First-principles data

Task: estimate the MACE-MPA-0 (machine-learned potential) result for SrCuInSe3 [P21/m, No. 11].
Answer: volume per atom 25 Å3/atom

Q: What does r2SCAN give for substitutional S on the O site (SO) (site 2 of 2) in La3BiO6 [R-3, No. 148] (sublattice concentration 1/24) (remark: doubtful: two programs disagree under PBEsol)?
A: The substitution energy E_sub is 1.8 eV.

Q: What does optPBE-vdW give for a neutral Sb-on-Ga antisite (next to 4 P) in Ga8P5Sb3 [R3] (32-atom cell, from the pure elements) (remark: doubtful: it includes the strain energy of another functional's geometry)?
A: The E_form is 0.9 eV.

Q: What does LDA give for TiS2I2 [C2/m, No. 12]?
A: The calculated band gap is 0.6 eV.

Task: estimate the PBEsol result for substitutional Ag on the Ca site (AgCa) in CaMgSc4O8 [R3m, No. 160] (sublattice concentration 1/4).
Answer: substitution energy E_sub 6.5 eV

Q: What does HSE06 give for Cd2HgZn3S6 [Pm, No. 6]?
A: The calculated largest eigenvalue gap in the neighborhood of the Fermi level is 2.008 eV and the calculated energy gap between occupied and unoccupied states is 2.008 eV.

Task: estimate the r2SCAN result for NiAs-type AlP [P63/mmc].
Answer: a-axis lattice constant 3.596 Å and cell length c 5.689 Å

Task: estimate the HSE06 result for Rb substituting for Cs in Cs2MoF6 [P-3m1] (1 in 6) (remark: doubtful: the cells may differ in a second way, such as a distortion that only some of them made, so their differences needn't come from the stated change).
Answer: substitution energy E_sub 0.0 eV

Q: What does PBEsol+DMFT give for substitutional Mn on the Co site (MnCo) in Co2Pt3 [I4/mmm, No. 139] (sublattice concentration 1/10)?
A: The max. long-lived d moment (PM state) is 3.659 μ_B and the maximum short-time (τ = 0) d-shell moment is 3.815 μ_B.

Task: estimate the r2SCAN result for substitutional Li on the Cu site (LiCu) in MgCuO2 [Cmme, No. 67] (sublattice concentration 1/8).
Answer: N(E) within ~0.4 eV of E_F 0.237 states/eV per atom

Q: What does PBEsol give for SrAu11Cu [P-1, No. 2] (remark: doubtful)?
A: The N(E) within ~0.4 eV of E_F is 0.262 states/eV per atom.

Task: estimate the SCAN result for a neutral Mo vacancy in a sheet of HfMo2O8 (33-atom cell, from the pure elements) (remark: doubtful: it includes the strain energy of another functional's geometry).
Answer: E_form 12.8 eV

Q: What does PBEsol give for a neutral vacant Nb site (VNb) (site 1 of 4) in Nb15Ru [Pm-3m, No. 221] (Nb-rich case, periodic cell with 32 atoms)?
A: The E_form is 3.3 eV.

Q: What does HSE06 give for Co substituting for Fe in NaFeS2O8 [C2/m] (1 in 4) (remark: not the ground state)?
A: The substitution energy E_sub is 1.4 eV.

Q: What does r2SCAN give for substitutional Ge on the C site (GeC) (site 3 of 5) in Nb2Si3C5 [P3m1, No. 156] (sublattice concentration 1/20)?
A: The N(E) within ~0.4 eV of E_F is 0.321 states/eV per atom.

Q: What does r2SCAN give for a neutral Ag vacancy in Sc4AgCu2Zn [R-3m] (32-atom cell, from the pure elements)?
A: The E_form is 1.1 eV.

Q: What does LDA give for substitutional Ba on the K site (BaK) in K2HfNbO6 [Fm-3m, No. 225] (sublattice concentration 1/8) (remark: doubtful: it includes the strain energy of another functional's geometry)?
A: The substitution energy E_sub is -4.7 eV.

Task: estimate the PBEsol result for a neutral vacant Te site (VTe) in Zr2BTe [P63/mmc, No. 194] (supercell of 32 atoms).
Answer: N(E) within ~0.4 eV of E_F 0.519 states/eV per atom

Q: What does r2SCAN+D3(BJ) give for As substituting for S (site 1 of 2) in 3R-MoS2 [R3m] (3.12% As)?
A: The a-axis lattice constant is 3.182 Å, the cell length c is 18.25 Å, the average bond length at the dopant site (3 nearest neighbors) is 2.526 Å and the change in cell volume per atom is -0.355 %.

Task: estimate the HSE06 result for the (111) surface of RhNi3 [Pm-3m] (4.1 Å film).
Answer: net magnetic moment μ 1.1 Bohr magnetons per atom

Task: estimate the r2SCAN+SOC result for Sc5Si3 [P63/mcm].
Answer: N(E) within ~0.4 eV of E_F 0.605 states/eV per atom

Q: What does Stillinger-Weber (force field) give for Hg6Te5Se [Pm, No. 6]?
A: The excess enthalpy over a mechanical mixture of R3m HgSe and R3m HgTe is 5.748 meV atom⁻¹.

Q: What does PBEsol give for the (11-20) surface of HfTiPd4Al2 [P-6m2] (4.2 Å film)?
A: The specific surface energy is 1.9 J m-2.

Q: What does PBEsol give for the (100) surface of CaCuAl [I4/mmm] (6.5 Å film) (remark: doubtful)?
A: The N(E) within ~0.2 eV of E_F is 0.407 states/eV per atom.